Computed values

We ran r2SCAN ΔSCF on r2SCAN+rVV10 geometries on a Si atom (in ClHSi; bonded to H and Cl, and to N of the surface) of the adsorbed product of the step N-SiH2Cl* + H → N-SiHCl* + H2 (earlier: SiH2Cl2 binds at N-H and loses Cl as HCl) on β-Si3N4(0001) slab terminated by 6.0 NH2 and 6.0 NH per square nanometer of surface (at a coverage of 0.67/nm²) (remark: its lab check passed, but had no case like this; the product may have lower forms; less sure, as electrons probably drifted into a level that the hole pulls down) and found that its Si 2p3/2 binding energy (referenced to the vacuum level of the adsorbate-free surface, calibrated to one measured line) is 105.46 eV, its ΔEB(Si 2p3/2) relative to the substrate line is 0.79 eV and its final-state term of ΔEB(Si 2p3/2) relative to the substrate peak is -0.02 eV.
When the gas-phase dissociation BMe2(OtBu) → BMe2 + OtBu is calculated with ωB97M-V//ωB97X-D3(BJ) (remark: not checked against measurements), the energy required to break the bond at T = 0 K is 5.82 eV.
We ran DFT-HSE06 on v(O) in m-HfO2 (charge +1, spin 1/2, on the O site with 3 Hf at a mean 2.08 Å, about C1 symmetry, nucleus: Hf with 7 O at 2.04 to 2.25 Å, 3.39 Å from the atom with the most spin) (remark: hardly checked against measurements for such a metal; the orbital term is left out, and may be large; the isotropic part lacks core polarization) and found that its ¹⁷⁷Hf isotropic hyperfine parameter a_iso is 14.5 MHz and its axial hyperfine constant b of hafnium-177 with A∥ = a + 2b is 0.40 MHz.
When the aqueous hydrolysis of the Si-N bond of SiF3-NHSiH3 (Si3N4 cluster model) assisted by ethylenediamine (EDA) (extra explicit waters: 3, etchant: 1 M, mechanism: associative) is calculated with LC-ωPBE-D3(BJ)/SMD//B3LYP-D4 (remark: this method missed its lab check; the change with temperature is unreliable; another path, with a much lower barrier, may be taken instead; ωB97M-V's Si-N barriers are far below those from measured etch rates), the base-10 logarithm of the per-bond Eyring rate in s⁻¹ at 80 °C and an etchant concentration of 1 mol L⁻¹ is 5.8.
We ran transition-state theory on ωB97M-V//r2SCAN+rVV10 on the reaction O-H* + Hf(OiPr)4 → O-Hf(OiPr)3* + iPrOH (Hf(OiPr)4 = tetraisopropoxohafnium) on amorphous WO3 surface bearing 4.1 OH groups per square nanometer, a model of the native oxide on W metal (1.46 nm² surface unit cell, gas-phase pressure of 10 Pa) (remark: r2SCAN+rVV10 missed its lab check on sticking probabilities; an upper limit; no saddle was found; one patch of a glass that a learned potential made) and found that its log10 of the fraction of impinging molecules that react at 250 °C is 0.0.
We ran ωB97M-V/SMD//B3LYP-D4 on the aqueous-phase reaction of HCl with Si(SiH3)(OH)2-SiH3 (Si cluster model) that breaks the Si-Si bond (extra explicit H2O: 3, etchant: 1 mol/L, preassociated, pathway: direct, no adduct) (remark: this method missed its lab check) and found that its gas-phase electronic energy term in the Gibbs free energy barrier ΔG‡ at 25 °C is 42.2 kJ/mol, its implicit solvation contribution to the free energy barrier at 25 °C is 17.3 kJ/mol, its ZPE correction to the activation free energy at 25 °C is -0.1 kJ/mol, its thermal enthalpy contribution to the Gibbs free energy of activation at 25 °C is 1.7 kJ/mol and its entropy term (-TΔS) of the free energy barrier at 25 °C is 45.4 kJ/mol.
We ran LAK on r2SCAN geometries on an H atom (neighbours In at 1.86 Å (which has 4 O), In at 2.01 Å (5 O); nearest O at 2.75 and 2.77 Å) at an O vacancy holding two H (charge +1; as two H on metals; the missing O was bonded to 2 In, 1 Ga and 1 Zn; nearest metals In at 2.1 Å, In at 2.1 Å, Ga at 2.3 Å, Zn at 2.8 Å and Ga at 3.3 Å) in amorphous In-Ga-Zn-O (In:Ga:Zn = 3:1:2) (remark: a learned potential made the glass; this form is never the stable one in HSE06) and found that its s-orbital spin population in the atom's PAW sphere is 0.001 electrons.
When the gas-phase dissociation Cu(OMe)2⁻ → Cu(OMe) + OCH3⁻ is calculated with ωB97M-V//ωB97X-D3(BJ) (remark: not checked against measurements; the double hybrid and the other functionals disagree), the D(0 K) is 3.55 eV.
We ran PBE0-D3(BJ)//ωB97X-D3(BJ) on the gas-phase ligand exchange Rh(C2H4)2Cp + Al(CH3)3 → Rh(C2H4)2(CH3) + Al(CH3)2Cp (remark: not checked against measurements) and found that its 298 K enthalpy of the transition structure for elementary step 2 of 2 on the singlet PES relative to infinitely separated reactants is 69.5 kJ/mol.
We ran HISS on Cl on O's site in amorphous In-Ga-Zn oxide (In:Ga:Zn = 1:1:2) (at an O site originally bonded to Zn at 1.94 Å, Zn at 2.00 Å, In at 2.12 Å, Ga at 2.14 Å) (remark: a learned potential made the glass; not checked against measurements; one site in one model; includes a lasting rearrangement of the glass) and found that its E_CBM - E(+/-) is -0.37 eV.
When wurtzite ZnO containing 8.33 at.% beryllium relative to total cations ((0001)-oriented film at -1% biaxial strain, single Zn44Be4O48 special quasirandom structure) is calculated with DFT (LDA) (remark: the same calculation in HSE06 missed its lab check), the calculated energy band gap (counting any defect levels) is 1.06 eV.
We ran PBE0-D3(BJ) on r2SCAN+rVV10 geometries on the reaction Si-H + H2 → Si-H + H2 of one molecule with one Si-H bond in hydrogenated amorphous silicon carbonitride (a-SiCN:H, 39 at.% H, Si36N22C28H54 cell) (for a representative 1.5 Å bond between the Si under attack (bound to 1 H, 1 N, 2 C) and the leaving-group H (bound to 1 Si)) (remark: the glass is a bond-switching model) and found that its calculated supercell bandgap at the Γ point prior to insertion of the molecule is 5.46 eV, its calculated zone-centre energy gap of the cell before the neighbouring molecule reacts is 5.50 eV, its calculated Γ-point band gap of the cell at the transition state is 5.39 eV and its calculated Eg(Γ) of the product cell is 5.47 eV.
We ran HSE06-D3//r2SCAN+rVV10 on InMe3 adsorbed on bare wurtzite ZnO(10-10) (coverage 0.75 per nm², reacted: split into InC2H6 (on O) and CH3 (on Zn), 1 In-C bond opened) (remark: not checked against measurements; other products may be lower) and found that its E_ads for reactive adsorption from the gas phase (negative if exothermic) is -1.94 eV.
When Cl_O in the Mo(110)/a-Al2O3/Mo(110) stack with 6.2 excess O per nm² (interface #1, 1.5 Å from the electrode's outermost atomic layer, first shell of 1 Al and 3 Mo, 8.9×10¹³/cm²) is calculated with DFT-HSE06 (remark: one site in one model; includes a wider rearrangement of the stack; not checked against measurements), the formation energy with EF at the electrode Fermi level, relative to Cl2 and O2 molecules is 2.97 eV.
When the gas-phase ion-pair formation e⁻ + BH2Me → BH2⁺ + CH3⁻ + e⁻ is calculated with B2GP-PLYP-D3(BJ)//ωB97X-D3(BJ) (remark: not checked against measurements), the thermochemical threshold at 0 K is 12.65 eV.
When 2H-MoTe2 (P63/mmc) with Ta on 12.5% of the Mo sites (1.6×10²¹ cm⁻³) (bulk layered crystal, periodic array of neutral dopants, at the undoped r2SCAN+rVV10 lattice, no spin-orbit coupling) is calculated with TASK on r2SCAN+rVV10 geometries (remark: not checked against measurements; the band is ill-defined at some k-points), the unfolded spectral weight at the Fermi wave vector kF is 69 %, the Ta-projected weight of the band at EF is 11 % and the contribution of the replaced host atom to the band at the Fermi surface before doping is 10 %.
We ran DFT (LDA) on a vdW trilayer of WSe2 (AbA, bottom), MoSe2 (BaB, middle) and WSe2 (AbA, top) (stacking sequence read from the bottom up, capital letters denote anions, lattice-matched by strain) (remark: not checked against measurements) and found that its lattice parameter a is 3.250 Å, its electrostatic potential difference (vacuum above minus vacuum below) is 0.0 mV and its 2D electric polarization along the upward surface normal is 0.000 pC/m.
When a free-standing 1.1 nm thick (111) film of Rh (Fm-3m) (5 atomic layers, with 8 F atoms/nm² adsorbed in an ordered layer on the top face) is calculated with DFT-r2SCAN, the adsorption height of F relative to the highest film atom is 1.60 Å and the shortest F(ads)–Rh interatomic distance is 2.09 Å.
When an added Pb atom in a-SiO2 (EF = Eg/2 above the VBM) is calculated with PBEsol on r2SCAN geometries (remark: not checked against measurements; a learned potential made the glass), the stable charge state q is 1 e.
We ran dielectric-dependent range-separated hybrid r2SCAN on Ta on Mo's site in free-standing monolayer 2H-MoS2 (remark: such values missed their lab check) and found that its E(+/0) - E_VBM is 0.14 eV, its E_CBM - E(+/0) is 2.61 eV, its defect level ε(+1/0) with respect to the vacuum level is -6.52 eV, its E(0/-) - E_VBM is 0.97 eV, its E_CBM - E(0/-) is 1.78 eV and its defect level ε(0/-1) with respect to the vacuum level is -5.68 eV.
When MoO(acac)* → Mo(acac)* + O* on the Mo(111) surface (acac: acetylacetonate) is calculated with optB88-vdW//rev-vdW-DF2 (remark: the same calculation in rev-vdW-DF2 missed its lab check), the activation barrier relative to the adsorbed reactant is 0.87 eV.
We ran PBEsol + Landauer transport on the (118)[1-10] symmetric tilt grain boundary in C11b WSi2 (remark: the same calculation in r2SCAN missed its lab check on pure metals' clean boundaries; sensitive to the cell, as the crystal has few channels) and found that its area-normalized resistance is 9.64 fΩ m², its mean electron reflection probability is 61.4 % and its G/A (Landauer) is 0.06368 ×10¹⁵ S/m².
When Ti single atom + V_S(top) + V_S(bottom), nearest pair, in free-standing 1T-TiS2 monolayer is calculated with RPBE on r2SCAN+rVV10 geometries (remark: the same calculation in r2SCAN+rVV10 missed its lab check; includes a lasting relaxation of the sheet; the empty opening is metastable), the maximum binding energy over all sites, relative to the free atom (positive = bound) is 4.98 eV, the relative energy of the permeation transition state (reference: isolated atom) is -4.07 eV, the energy at the most stable site relative to an adatom on the pristine sheet is 0.35 eV and the energy difference between the penetration transition state and an adatom on the pristine sheet, positive if the transition state is higher is 1.25 eV.
When a C atom (bonded to 3 H and Si; one of 2 alike) of gaseous bis(dimethylamino)dimethylsilane (SiMe2(NMe2)2) (isolated molecule) is calculated with r2SCAN ΔSCF on r2SCAN+rVV10 geometries, the vacuum-referenced C 1s core-level binding energy calibrated against one experimental peak is 289.58 eV, the C 1s CLS relative to C coordinated to 4 H in an isolated CH4 molecule is -1.26 eV, the initial-state component of the C 1s binding energy shift with respect to C coordinated by 4 H atoms in gaseous CH4 is -0.29 eV and the screening term in ΔEB(C 1s) relative to C bound to 4 H in CH4(g) is -0.97 eV.